First-principles data

A Mn-for-Hf substitution (Mn_Hf) in baddeleyite-type hafnium oxide (net magnetization 3 μB (q = 0), 4 μB (q = -1)) was studied in r2SCAN + one-dimensional multiphonon theory with HSE06 coupling (remark: the host also self-traps holes; other routes probably dominate; depends on where the coupling is taken; such values missed their lab check badly, and real capture can be far faster), where its direct multiphonon capture cross-section at 300 K (hole capture at charge -1) equals 4.5e-16 cm².

A complex of the F interstitial and an Au substitutional (F_i–Au_Si) in diamond cubic silicon (Fd-3m) (net magnetization 0 μB (q = +2), 1 μB (q = +1)) was studied in DD-r2SCAN + one-dimensional multiphonon theory with HSE06 coupling (remark: it has rearranged away from the named sites; such values missed their lab check badly, and real capture can be far faster), where its direct multiphonon capture cross-section at 300 K (hole capture at charge +1) equals 1.6e-16 cm².